Calculations on Pd4Ge (Cmmm) with PET-OMat-S (machine-learned potential) yield a Voigt–Reuss–Hill shear modulus of 43.18 GPa, an isotropic Young's modulus in the Voigt–Reuss–Hill (VRH) scheme of 117.8 GPa, an isotropic Poisson ratio (VRH) of 0.364, a longitudinal wave speed cL in a polycrystal of 4.450 km s⁻¹, a speed of sound (shear waves, polycrystal) of 2.061 km s⁻¹ and a θD^el of 272.7 K.

Calculations on TeS (P1) with PET-OMat-S+D3(BJ) (machine-learned potential) yield a volume per atom of 26.4 Å³/atom.

With SevenNet-0 (machine-learned potential), we obtain for WTaAl2 (Cmmm) (remark: doubtful: it relaxed to a cell whose proportions differ from the given one's by over 8%; without LO-TO splitting) a maximum zone-center phonon frequency (no LO-TO splitting) of 320 cm⁻¹.

Calculations on TiGeO4 (I-4m2) with r2SCAN+D3(BJ) yield a calculated smallest direct gap of 3.054 eV.

With rVV10, we obtain for Hf2NbS3Te3 (P3m1) a volume per atom of 25.6 Å³/atom.

With r2SCAN-L, we obtain for LaPdP (P-6m2) a density of electronic states g(E) within roughly 0.2 eV on either side of the Fermi level of 0.290 states/eV per atom and an average Fermi velocity of 3.119 10⁵ m/s.

With r2SCAN, we obtain for Ag2In (Cmcm) (biaxially strained by +1.5% in the (001) plane) a longest In–neighbour distance in the first coordination sphere of 3.169 Å.

With HSE06, we obtain for NaLiSrBr4 (Cm) (remark: doubtful: it includes the strain energy of another functional's geometry) a mixing enthalpy with respect to C2/m Li2SrBr4 and C2/m Na2SrBr4 of 12.14 meV atom⁻¹.